Relaxed structures from a DFT study of Sr on In's site in InAlP2 (P-4m2)

They can include metastable forms and reference structures, such as a clean host or a free molecule. Learned potentials proposed many of the starting structures, and made any amorphous part.

A periodic cell (Al12In11P24Sr, charge -1), relaxed in HSE06 with forces of up to 0.13 eV/Å left:
48
Lattice="-4.0164 -8.0328 -5.6938 4.0164 -8.0328 5.6938 -8.0328 4.0164 5.6938" pbc="T T T"
Sr -4.024 -8.022 -5.68
Al -1.992 -10.09 -2.783
Al -6.026 -5.973 -2.8
Al -1.984 -5.963 -2.779
P -1.979 -8.024 -1.563
P -1.984 -12.116 -1.532
P -6.026 -8.021 -1.549
P -6.031 -3.976 -1.494
P -1.965 -3.955 -1.509
In -0.002 -12.104 0.013
In -8.028 -8.028 -0.002
In -3.99 -8.005 -0.039
In -0.005 -8.033 0.012
In -8.051 -3.99 0.008
In -3.992 -3.999 0.001
P -0.031 -10.069 1.486
P -3.99 -10.013 1.48
P -8.049 -6.019 1.55
P -4.029 -6.018 1.538
P -0.043 -5.998 1.49
P -8.041 -1.986 1.565
P -4.004 -1.996 1.554
P 0.021 -13.886 1.759
P 0.01 -2.162 1.758
Al -5.984 -10.051 2.781
Al 1.964 -10.055 2.785
Al -2.012 -10.047 2.827
Al -6.037 -6.029 2.843
Al -2.021 -6.025 2.839
Al 1.954 -6.034 2.783
Al -6.019 -1.999 2.848
Al -2.015 -2.05 2.907
P 1.856 -8.047 3.938
P -5.856 -12.055 3.965
P -6.046 -8.057 4.119
P -2.046 -8.041 4.127
P -6.036 -4.017 4.142
P -6.02 0.017 4.139
P -2.047 -4.055 4.193
In 0.009 -8.063 5.623
In -4.042 -8.038 5.672
In -4.046 -4.044 5.722
In 0.009 -4.035 5.684
In -8.013 0.059 5.72
P -4.015 -6.055 7.244
P 0.052 -6.076 7.187
P -4.026 -2.008 7.227
Al -1.947 -6.032 8.483

A periodic cell (Al12In11P24Sr, net moment 1 μB), relaxed in HSE06:
48
Lattice="-4.0164 -8.0328 -5.6938 4.0164 -8.0328 5.6938 -8.0328 4.0164 5.6938" pbc="T T T"
Al -2.005 -10.107 -2.828
Al -6.135 -5.991 -2.749
P -2.014 -12.132 -1.563
P -1.998 -8.058 -1.567
P -6.022 -8.046 -1.557
P -6.034 -3.977 -1.496
P -1.977 -3.96 -1.499
In -4.002 -8.023 -0.03
In -8.08 -4.033 -0.005
In -4.002 -4.011 0.021
Sr 0 -15.775 0.147
P -0.014 -10.06 1.517
P -3.994 -10.038 1.483
P -8.045 -6.05 1.537
P -4.024 -6.037 1.533
P -0.035 -6.011 1.488
P -8.031 -2.014 1.539
P -4.004 -2.005 1.55
P 0.007 -2.089 1.673
P 0.007 -13.572 1.948
Al -5.992 -10.092 2.773
Al -2.025 -10.049 2.824
Al -6.035 -6.05 2.825
Al -2.013 -6.039 2.83
Al -6.014 -2.03 2.84
Al -2.003 -2.063 2.876
Al -9.929 -1.966 2.967
P -5.925 -12.086 3.997
P 1.928 -8.066 3.989
P -6.017 -8.084 4.101
P -2.03 -8.05 4.119
P -6.031 -4.046 4.127
P -6.021 -0.014 4.12
P -2.031 -4.063 4.167
In 0.019 -8.086 5.613
In -8.034 -7.986 5.608
In -4.022 -8.049 5.667
In -4.035 -4.051 5.695
In -8.028 -4.016 5.682
In -0.001 -4.044 5.679
In -4.022 -0.024 5.68
In -7.993 0.061 5.71
P -4.012 -6.063 7.218
P 0.024 -6.084 7.175
P -4.023 -2.03 7.215
Al -1.975 -6.056 8.486
Al -6.026 -6.04 8.492
Al -6.068 -2.06 8.465

A periodic cell (Al12In11P24Sr, charge +3), relaxed in HSE06:
48
Lattice="-4.0164 -8.0328 -5.6938 4.0164 -8.0328 5.6938 -8.0328 4.0164 5.6938" pbc="T T T"
P -4.063 -6.157 -4.071
Al -6.073 -6.137 -2.839
Al -2.08 -6.065 -2.793
Al -2.059 -10.087 -2.735
P -2.075 -12.13 -1.511
P -6.174 -8.114 -1.5
P -2.086 -8.087 -1.464
P -5.916 -4.151 -1.506
P -2.088 -4.031 -1.536
Sr -11.439 -4.331 -0.343
In -4.158 -7.851 -0.088
In -0.086 -4.047 -0.061
In -0.059 -8.065 0.046
In -7.883 -3.917 -0.014
In -0.101 -12.163 0.056
In -3.993 -4.105 0.107
P -8.206 -5.935 1.505
P -8.147 -1.964 1.544
P -0.093 -10.101 1.578
P -0.123 -6.011 1.592
P -4.128 -2.062 1.573
P -4.145 -6.104 1.67
P -0.129 -2.276 1.834
P -4.214 -10.531 1.951
Al 1.934 -10.054 2.838
Al -6.337 -9.711 2.773
Al -6.147 -1.916 2.843
Al -2.11 -6.11 2.908
Al 1.887 -6.093 2.866
Al -6.218 -5.909 2.869
Al -2.21 -2.102 2.947
Al -2.018 -10.163 2.969
P -5.348 -11.77 3.434
P 2.037 -8.089 4.107
P -6.145 -3.911 4.149
P -6.12 0.167 4.103
P -2.055 -8.123 4.173
P -6.159 -7.881 4.195
P -2.119 -4.115 4.207
In 0.05 -8.197 5.602
In -4.085 -8.007 5.674
In -0.072 -4.166 5.671
In -4.151 -4.004 5.702
In -4.18 0.08 5.691
P 0.055 -6.205 7.131
P -4.094 -6.003 7.222
P -4.23 -1.945 7.169
Al -1.964 -6.023 8.268

A periodic cell (Al12In11P24Sr, charge +3), relaxed in HSE06 with forces of up to 0.12 eV/Å left:
48
Lattice="-4.0164 -8.0328 -5.6938 4.0164 -8.0328 5.6938 -8.0328 4.0164 5.6938" pbc="T T T"
Al -2.074 -10.09 -2.762
Al -6.133 -6.128 -2.819
Al -2.022 -6.065 -2.774
P -2.105 -12.114 -1.538
P -6.173 -8.122 -1.516
P -2.076 -8.096 -1.485
P -5.915 -4.154 -1.504
P -2.076 -4.033 -1.541
Sr -11.462 -4.27 -0.271
In -4.15 -7.822 -0.121
In -0.075 -4.09 -0.051
In -0.115 -12.088 -0.018
In -7.891 -3.942 -0.015
In -0.062 -8.071 0.066
In -3.982 -4.112 0.108
P -8.197 -5.952 1.508
P -8.125 -1.973 1.531
P -0.09 -10.114 1.583
P -0.119 -6.034 1.572
P -4.123 -2.074 1.573
P -0.056 -13.986 1.689
P -4.13 -6.112 1.671
P -0.138 -2.276 1.785
P -4.227 -10.549 1.983
Al 1.942 -10.061 2.845
Al -6.336 -9.716 2.773
Al -6.133 -1.939 2.847
Al -2.088 -6.117 2.905
Al 1.872 -6.096 2.861
Al -6.204 -5.911 2.863
Al -2.201 -2.119 2.941
Al -2.021 -10.166 2.972
P -5.368 -11.788 3.456
P 2.037 -8.087 4.113
P -6.116 0.143 4.098
P -2.054 -8.129 4.169
P -6.14 -7.884 4.184
P -2.125 -4.116 4.2
P -6.149 -3.928 4.159
In 0.043 -8.209 5.605
In -4.074 -8.004 5.675
In -0.085 -4.153 5.671
In -4.147 -4.016 5.704
In -4.178 0.061 5.691
P 0.033 -6.205 7.12
P -4.095 -6.011 7.232
P -4.23 -1.958 7.18
Al -1.971 -6.034 8.284

A periodic cell (Al12In11P24Sr, charge +1), relaxed in HSE06:
48
Lattice="-4.0164 -8.0328 -5.6938 4.0164 -8.0328 5.6938 -8.0328 4.0164 5.6938" pbc="T T T"
Sr -3.972 -8.022 -5.054
Al -6.129 -5.953 -2.811
P -5.994 -8.038 -1.627
P -2.04 -8.038 -1.645
P -2.008 -12.121 -1.544
P -6.052 -3.961 -1.524
P -2.018 -3.932 -1.524
In -8.118 -3.998 -0.053
In -4.012 -8.04 -0.044
In -4.031 -4.01 -0.001
P -4.023 -10.035 1.5
P -0.002 -9.996 1.538
P 0.01 -6.066 1.535
P -8.027 -6.029 1.487
P -4.012 -6.036 1.499
P -8.052 -1.994 1.516
P -4.026 -1.992 1.508
P -0.022 -13.509 1.827
P -0.005 -2.542 1.812
Al -6.022 -10.089 2.821
Al -2.035 -10.029 2.809
Al -6.02 -6.026 2.79
Al -2.019 -6.045 2.816
Al -6.032 -2.016 2.798
Al -9.961 -6.119 2.869
Al -2.094 -2.095 2.887
Al -9.985 -1.909 2.892
P -6.101 -12.049 4.119
P -5.98 -8.035 4.074
P -2.009 -8.039 4.119
P -6.02 -4.022 4.09
P -5.979 -0.002 4.071
P 2.112 -8.019 4.166
P -2.036 -4.084 4.175
In 0.049 -8.034 5.6
In -7.988 -7.939 5.564
In -8.037 -4.017 5.607
In -7.984 -0.086 5.562
In -3.997 -0.015 5.646
In -4.008 -8.016 5.671
In -4.057 -4.037 5.7
In -0.003 -4.03 5.694
P -0.017 -6.051 7.199
P -4.027 -6.035 7.229
P -4.004 -2.005 7.196
Al -2.013 -5.979 8.518
Al -6.011 -5.944 8.539
Al -5.988 -2.075 8.519

A periodic cell (Al12In11P24Sr, charge +1), relaxed in HSE06:
48
Lattice="-4.0164 -8.0328 -5.6938 4.0164 -8.0328 5.6938 -8.0328 4.0164 5.6938" pbc="T T T"
Sr -4.006 -8.026 -5.229
Al -6.151 -5.961 -2.779
P -6.008 -8.032 -1.596
P -2.02 -8.039 -1.614
P -2.005 -12.122 -1.543
P -6.045 -3.962 -1.521
P -2.007 -3.942 -1.531
In -4.009 -8.036 -0.034
In -8.097 -3.992 -0.047
In -4.02 -4.015 0.003
P -4.013 -10.031 1.503
P -0.007 -10.03 1.52
P -8.021 -6.023 1.494
P -4.01 -6.034 1.505
P -0.002 -6.042 1.514
P -8.042 -1.99 1.518
P -4.028 -1.992 1.506
P -0.012 -13.56 1.874
P -0.003 -2.499 1.866
Al -6.015 -10.078 2.806
Al -2.024 -10.028 2.812
Al -6.014 -6.028 2.797
Al -2.015 -6.041 2.812
Al -6.027 -2.01 2.803
Al -9.929 -6.103 2.903
Al -2.125 -2.068 2.913
Al -9.946 -1.931 2.92
P -6.052 -12.049 4.086
P -5.992 -8.042 4.079
P -2.014 -8.034 4.11
P 2.043 -8.029 4.101
P -6.023 -4.021 4.09
P -5.993 0.007 4.079
P -2.03 -4.07 4.164
In -7.99 -7.963 5.584
In 0.029 -8.033 5.602
In -8.021 -4.021 5.639
In -7.988 -0.075 5.588
In -4.009 -8.016 5.664
In -4.057 -4.037 5.694
In -0.002 -4.022 5.697
In -4.016 -0.015 5.66
P -0.011 -6.05 7.196
P -4.024 -6.038 7.222
P -4.007 -2.01 7.197
Al -6.021 -5.971 8.512
Al -2.008 -5.988 8.502
Al -6.009 -2.061 8.496

A periodic cell (Al12In11P24Sr, charge +2, net moment 1 μB), relaxed in DD-RSH-CAM:
48
Lattice="-4.0164 -8.0328 -5.6938 4.0164 -8.0328 5.6938 -8.0328 4.0164 5.6938" pbc="T T T"
P -4.05 -6.232 -4.141
Al -6.021 -6.127 -2.871
Al -2.121 -6.039 -2.82
Al -2.074 -10.08 -2.732
P -2.055 -12.109 -1.511
P -6.172 -8.104 -1.519
P -2.077 -8.066 -1.484
P -5.916 -4.151 -1.517
P -2.078 -4.028 -1.548
Sr -11.457 -4.36 -0.321
In -4.152 -7.861 -0.099
In -0.088 -4.061 -0.04
In -7.885 -3.919 -0.015
In -0.104 -12.182 0.114
In -0.074 -8.066 0.073
In -3.986 -4.107 0.1
P -8.207 -5.936 1.515
P -0.103 -10.106 1.568
P -0.121 -6.018 1.579
P -4.123 -2.064 1.583
P -8.15 -1.965 1.554
P -4.141 -6.115 1.678
P -0.127 -2.255 1.808
P -4.221 -10.526 1.973
Al 1.914 -10.046 2.844
Al -6.345 -9.708 2.787
Al -6.146 -1.923 2.846
Al -2.093 -6.107 2.907
Al 1.869 -6.076 2.875
Al -6.215 -5.914 2.874
Al -2.192 -2.106 2.947
Al -2.008 -10.152 2.973
P -5.365 -11.772 3.439
P 2.045 -8.078 4.091
P -6.122 0.161 4.098
P -2.05 -8.114 4.173
P -6.175 -7.879 4.205
P -2.126 -4.108 4.204
P -6.155 -3.916 4.153
In 0.064 -8.191 5.608
In -4.087 -8.01 5.67
In -0.065 -4.153 5.664
In -4.152 -4.012 5.707
In -4.173 0.079 5.687
P 0.064 -6.194 7.14
P -4.1 -6.01 7.239
P -4.237 -1.945 7.181
Al -1.961 -6.024 8.271

A periodic cell (Al12In11P24Sr, charge +1, net moment 2 μB), relaxed in DD-RSH-CAM:
48
Lattice="-4.0164 -8.0328 -5.6938 4.0164 -8.0328 5.6938 -8.0328 4.0164 5.6938" pbc="T T T"
Al -6.063 -5.978 -2.75
P -5.988 -8.036 -1.56
P -1.98 -8.045 -1.555
P -1.985 -12.097 -1.541
P -6.065 -3.979 -1.489
P -1.982 -3.973 -1.501
In -4.001 -12.056 -0.003
In -8.004 -8.023 -0.015
In -3.984 -8.029 -0.007
In -8.132 -4.007 -0.002
In -4.021 -4.014 0.009
P -0.01 -10.084 1.522
P -3.991 -10.042 1.519
P -8.009 -6.024 1.54
P -3.996 -6.025 1.538
P -0.005 -6.023 1.514
P -8.007 -2.003 1.552
P -3.974 -2.013 1.557
P 0.046 -2.202 1.742
P 0.045 -13.738 1.836
Al -5.982 -10.09 2.826
Al -2.017 -10.069 2.837
Al -6.003 -6.024 2.822
Al -2.002 -6.016 2.836
Al -5.997 -2.01 2.839
Al -9.958 -6.057 2.888
Al -2.002 -2.055 2.913
Al -9.926 -1.978 2.936
P 1.621 -8.038 3.77
P -6.082 -12.056 4.107
P -5.986 -8.053 4.086
P -2.037 -8.042 4.098
P -6.004 -4.024 4.119
P -5.979 0.007 4.107
P -2.016 -4.057 4.179
In -7.98 -8.058 5.61
In -4.021 -8.043 5.684
In -0.088 -8.047 5.702
In -8.001 -4.033 5.672
In -4.03 -4.035 5.702
In -7.966 0.034 5.658
Sr 3.634 -7.952 5.787
P -3.978 -6.043 7.232
P 0.048 -6.035 7.226
P -3.969 -2.005 7.209
Al -6.007 -6.118 8.437
Al -5.996 -1.935 8.417
Al -1.965 -5.998 8.534

A periodic cell (Al12In11P24Sr, net moment 1 μB), relaxed in DD-RSH-CAM with forces of up to 0.12 eV/Å left:
48
Lattice="-4.0164 -8.0328 -5.6938 4.0164 -8.0328 5.6938 -8.0328 4.0164 5.6938" pbc="T T T"
Sr -4.007 -7.795 -5.442
Al -1.997 -10.117 -2.825
Al -6.134 -5.983 -2.755
P -2.009 -12.133 -1.563
P -2 -8.059 -1.587
P -6.022 -8.046 -1.58
P -6.048 -3.973 -1.504
P -1.977 -3.96 -1.503
In -4.006 -8.019 -0.039
In -8.092 -4.018 -0.013
In -4.008 -4.011 0.015
P -0.012 -10.058 1.527
P -4.001 -10.035 1.487
P -8.047 -6.04 1.536
P -4.023 -6.035 1.534
P -0.026 -6.034 1.505
P -8.037 -2.006 1.546
P -4.004 -2.003 1.549
P 0.006 -2.175 1.701
P 0.008 -13.552 1.941
Al -5.998 -10.083 2.778
Al -2.028 -10.049 2.818
Al -6.034 -6.039 2.817
Al -2.014 -6.041 2.826
Al -6.015 -2.02 2.829
Al -2.013 -2.075 2.875
Al -9.934 -1.96 2.963
P -5.965 -12.071 4.01
P 1.97 -8.062 4.018
P -6.006 -8.069 4.088
P -2.02 -8.051 4.109
P -6.032 -4.036 4.112
P -6.016 -0.008 4.105
P -2.04 -4.068 4.163
In 0.027 -8.071 5.613
In -8.021 -7.989 5.598
In -4.014 -8.042 5.669
In -8.03 -4.027 5.675
In -4.044 -4.046 5.698
In -0.004 -4.037 5.677
In -7.987 0.02 5.699
In -4.02 -0.016 5.673
P -4.019 -6.057 7.226
P 0.017 -6.069 7.192
P -4.021 -2.019 7.216
Al -6.026 -6.031 8.501
Al -1.986 -6.037 8.49
Al -6.054 -2.066 8.477

A periodic cell (Al12In11P24Sr, charge -1), relaxed in DD-RSH-CAM:
48
Lattice="-4.0164 -8.0328 -5.6938 4.0164 -8.0328 5.6938 -8.0328 4.0164 5.6938" pbc="T T T"
Sr -4.024 -8.022 -5.68
Al -1.992 -10.092 -2.779
Al -6.023 -5.976 -2.796
Al -1.981 -5.961 -2.773
P -6.028 -8.024 -1.552
P -1.979 -8.024 -1.568
P -1.986 -12.118 -1.537
P -6.032 -3.975 -1.505
P -1.97 -3.952 -1.512
In -0.001 -12.1 0.013
In -8.028 -8.026 0
In -3.992 -8.006 -0.039
In -0.002 -8.032 0.008
In -8.05 -3.992 0.006
In -3.998 -3.999 0.003
P -0.032 -10.063 1.493
P -3.99 -10.017 1.485
P -4.031 -6.019 1.545
P -0.045 -6.003 1.499
P -8.051 -6.017 1.557
P -8.043 -1.99 1.57
P -4.005 -1.996 1.563
P 0.024 -13.882 1.767
P 0.01 -2.166 1.764
Al 1.963 -10.056 2.783
Al -5.983 -10.049 2.78
Al -2.014 -10.046 2.827
Al -6.039 -6.03 2.842
Al -2.023 -6.025 2.839
Al 1.953 -6.033 2.781
Al -6.021 -1.998 2.847
Al -2.015 -2.05 2.908
P 1.848 -8.047 3.93
P -5.851 -12.056 3.952
P -6.042 -8.056 4.115
P -2.04 -8.04 4.119
P -6.032 -4.017 4.133
P -6.016 0.017 4.131
P -2.048 -4.055 4.185
In 0.007 -8.061 5.628
In -4.036 -8.041 5.672
In -4.046 -4.041 5.722
In 0.006 -4.036 5.683
In -8.01 0.054 5.719
P -4.016 -6.055 7.246
P 0.057 -6.07 7.196
P -4.025 -2.005 7.234
Al -1.947 -6.035 8.477

A periodic cell (Al12In11P24Sr, net moment 1 μB), relaxed in DD-RSH-CAM:
48
Lattice="-4.0164 -8.0328 -5.6938 4.0164 -8.0328 5.6938 -8.0328 4.0164 5.6938" pbc="T T T"
Al -2.006 -10.107 -2.83
Al -6.135 -5.993 -2.751
P -2.016 -12.132 -1.571
P -1.997 -8.059 -1.574
P -6.021 -8.046 -1.563
P -6.036 -3.978 -1.503
P -1.977 -3.961 -1.505
In -4.001 -8.022 -0.03
In -8.083 -4.033 -0.005
In -4.002 -4.011 0.02
Sr 0.002 -15.767 0.15
P -0.013 -10.063 1.523
P -3.996 -10.038 1.49
P -8.046 -6.05 1.542
P -4.024 -6.037 1.54
P -0.034 -6.009 1.493
P -8.031 -2.014 1.544
P -4.003 -2.005 1.555
P 0.006 -2.076 1.67
P 0.007 -13.575 1.952
Al -5.994 -10.095 2.776
Al -2.025 -10.05 2.824
Al -6.035 -6.05 2.826
Al -2.013 -6.038 2.831
Al -6.014 -2.03 2.84
Al -2.002 -2.062 2.874
Al -9.929 -1.967 2.966
P -5.938 -12.087 3.999
P 1.943 -8.067 3.992
P -6.016 -8.085 4.094
P -2.029 -8.05 4.113
P -6.031 -4.046 4.121
P -6.02 -0.014 4.114
P -2.031 -4.061 4.16
In 0.024 -8.086 5.611
In -8.035 -7.99 5.606
In -4.022 -8.049 5.667
In -4.035 -4.051 5.695
In -8.028 -4.017 5.683
In -0.001 -4.043 5.679
In -4.022 -0.025 5.679
In -7.993 0.065 5.71
P -4.012 -6.063 7.225
P 0.022 -6.085 7.18
P -4.024 -2.03 7.221
Al -1.977 -6.055 8.488
Al -6.025 -6.039 8.494
Al -6.067 -2.063 8.467

A periodic cell (Al12In11P24Sr, charge +3), relaxed in DD-RSH-CAM:
48
Lattice="-4.0164 -8.0328 -5.6938 4.0164 -8.0328 5.6938 -8.0328 4.0164 5.6938" pbc="T T T"
P -4.064 -6.173 -4.072
Al -6.071 -6.144 -2.837
Al -2.084 -6.071 -2.79
Al -2.065 -10.086 -2.736
P -2.073 -12.129 -1.518
P -6.174 -8.118 -1.5
P -2.089 -8.091 -1.464
P -5.911 -4.153 -1.517
P -2.089 -4.034 -1.544
Sr -11.419 -4.337 -0.34
In -4.16 -7.879 -0.07
In -0.088 -4.045 -0.056
In -0.058 -8.067 0.045
In -7.88 -3.914 -0.018
In -0.101 -12.17 0.059
In -3.991 -4.111 0.108
P -8.212 -5.931 1.508
P -8.153 -1.962 1.55
P -0.089 -10.103 1.585
P -0.123 -6.016 1.597
P -4.132 -2.063 1.579
P -4.148 -6.112 1.679
P -0.134 -2.261 1.834
P -4.214 -10.518 1.952
Al 1.937 -10.053 2.842
Al -6.343 -9.705 2.774
Al -6.152 -1.909 2.842
Al -2.111 -6.112 2.906
Al 1.885 -6.095 2.869
Al -6.223 -5.904 2.867
Al -2.212 -2.099 2.946
Al -2.017 -10.163 2.966
P -5.351 -11.763 3.425
P 2.057 -8.088 4.111
P -6.145 -3.905 4.139
P -6.124 0.174 4.096
P -2.049 -8.124 4.169
P -6.16 -7.874 4.19
P -2.118 -4.116 4.199
In 0.059 -8.198 5.6
In -4.085 -8.005 5.672
In -0.07 -4.161 5.67
In -4.152 -4 5.699
In -4.184 0.083 5.69
P 0.057 -6.205 7.138
P -4.094 -6 7.227
P -4.235 -1.943 7.174
Al -1.964 -6.017 8.266

A periodic cell (Al12In11P24Sr, charge +3), relaxed in DD-RSH-CAM with forces of up to 0.11 eV/Å left:
48
Lattice="-4.0164 -8.0328 -5.6938 4.0164 -8.0328 5.6938 -8.0328 4.0164 5.6938" pbc="T T T"
Al -2.076 -10.087 -2.761
Al -6.126 -6.134 -2.821
Al -2.032 -6.071 -2.773
P -2.101 -12.114 -1.545
P -6.174 -8.125 -1.518
P -2.083 -8.1 -1.481
P -5.912 -4.157 -1.514
P -2.079 -4.037 -1.547
Sr -11.444 -4.284 -0.277
In -4.156 -7.854 -0.097
In -0.113 -12.097 -0.012
In -0.077 -4.086 -0.049
In -7.888 -3.935 -0.018
In -0.061 -8.073 0.065
In -3.983 -4.119 0.11
P -8.202 -5.945 1.51
P -8.132 -1.97 1.539
P -0.085 -10.115 1.592
P -0.119 -6.035 1.58
P -4.127 -2.075 1.578
P -0.056 -14.014 1.68
P -4.134 -6.119 1.68
P -0.141 -2.265 1.787
P -4.225 -10.534 1.979
Al 1.947 -10.063 2.849
Al -6.342 -9.708 2.775
Al -6.138 -1.931 2.846
Al -2.09 -6.118 2.906
Al 1.874 -6.098 2.864
Al -6.209 -5.905 2.862
Al -2.205 -2.118 2.941
Al -2.019 -10.166 2.971
P -5.367 -11.777 3.445
P 2.053 -8.087 4.115
P -6.119 0.153 4.091
P -2.05 -8.13 4.165
P -6.141 -7.876 4.18
P -2.125 -4.117 4.194
P -6.151 -3.92 4.151
In 0.05 -8.21 5.606
In -4.074 -8.003 5.674
In -0.081 -4.149 5.668
In -4.148 -4.012 5.702
In -4.181 0.065 5.689
P 0.037 -6.202 7.123
P -4.094 -6.008 7.236
P -4.234 -1.954 7.183
Al -1.969 -6.027 8.279

A periodic cell (Al12In11P24Sr, charge +1), relaxed in DD-RSH-CAM:
48
Lattice="-4.0164 -8.0328 -5.6938 4.0164 -8.0328 5.6938 -8.0328 4.0164 5.6938" pbc="T T T"
Sr -3.969 -8.022 -5.032
Al -6.131 -5.956 -2.813
P -2.042 -8.038 -1.653
P -2.008 -12.121 -1.552
P -5.993 -8.039 -1.635
P -6.053 -3.962 -1.532
P -2.02 -3.931 -1.531
In -8.122 -3.998 -0.056
In -4.012 -8.041 -0.044
In -4.033 -4.011 -0.001
P -4.025 -10.036 1.507
P -0.001 -9.994 1.544
P 0.012 -6.066 1.541
P -8.027 -6.028 1.491
P -4.011 -6.037 1.505
P -8.052 -1.995 1.52
P -4.028 -1.991 1.512
P -0.025 -13.506 1.832
P -0.006 -2.544 1.815
Al -6.024 -10.091 2.823
Al -2.034 -10.029 2.807
Al -6.02 -6.025 2.79
Al -2.018 -6.046 2.815
Al -6.033 -2.016 2.797
Al -9.961 -6.119 2.867
Al -2.096 -2.094 2.885
Al -9.986 -1.91 2.891
P -6.118 -12.049 4.124
P -5.977 -8.037 4.066
P -2.005 -8.039 4.113
P -6.02 -4.022 4.084
P -5.977 -0.001 4.063
P 2.132 -8.018 4.171
P -2.036 -4.084 4.168
In 0.055 -8.033 5.597
In -7.987 -7.936 5.561
In -8.039 -4.016 5.606
In -7.983 -0.088 5.559
In -3.996 -0.015 5.645
In -4.006 -8.016 5.671
In -4.057 -4.037 5.7
In -0.002 -4.029 5.694
P -0.021 -6.051 7.204
P -4.028 -6.036 7.235
P -4.003 -2.005 7.201
Al -2.016 -5.977 8.52
Al -6.011 -5.94 8.542
Al -5.986 -2.077 8.521

A periodic cell (Al12In11P24Sr, charge +1), relaxed in DD-RSH-CAM:
48
Lattice="-4.0164 -8.0328 -5.6938 4.0164 -8.0328 5.6938 -8.0328 4.0164 5.6938" pbc="T T T"
Sr -4.002 -8.026 -5.193
Al -6.151 -5.96 -2.783
P -6.006 -8.033 -1.609
P -2.025 -8.04 -1.626
P -2.005 -12.122 -1.548
P -6.048 -3.961 -1.527
P -2.01 -3.941 -1.537
In -8.105 -3.992 -0.051
In -4.01 -8.038 -0.036
In -4.023 -4.015 0.002
P -4.016 -10.033 1.511
P -0.004 -10.026 1.528
P -8.021 -6.023 1.496
P -4.009 -6.035 1.508
P 0.001 -6.045 1.521
P -8.044 -1.992 1.522
P -4.029 -1.991 1.509
P -0.015 -13.552 1.876
P -0.004 -2.506 1.867
Al -6.017 -10.081 2.81
Al -2.024 -10.028 2.811
Al -6.013 -6.028 2.794
Al -2.014 -6.042 2.81
Al -6.028 -2.011 2.8
Al -9.93 -6.106 2.898
Al -2.125 -2.071 2.909
Al -9.95 -1.929 2.916
P -6.076 -12.049 4.094
P -5.988 -8.041 4.071
P -2.01 -8.034 4.105
P 2.067 -8.027 4.114
P -6.023 -4.021 4.083
P -5.991 0.006 4.07
P -2.03 -4.072 4.158
In -7.987 -7.96 5.58
In 0.035 -8.031 5.599
In -8.024 -4.021 5.634
In -7.987 -0.077 5.583
In -4.007 -8.016 5.665
In -4.058 -4.037 5.694
In -0.002 -4.022 5.697
In -4.013 -0.015 5.657
P -4.025 -6.037 7.228
P -0.015 -6.05 7.203
P -4.006 -2.009 7.202
Al -6.019 -5.965 8.518
Al -2.011 -5.985 8.507
Al -6.005 -2.064 8.5
